Crystal	Space group	Theory	Calculated energy gap [eV]
Ca3ScAlSiS8	Pc, No. 7	HSE06 hybrid DFT	3.78
AgBiOTe	P4/nmm, No. 129	HSE06 hybrid DFT	0.59
ZnIn2SnN4	I-42m, No. 121	HSE06 hybrid DFT	0.83
corundum-type Mg4Ta2O9	P-3c1	G0W0 with spin-orbit coupling	6.88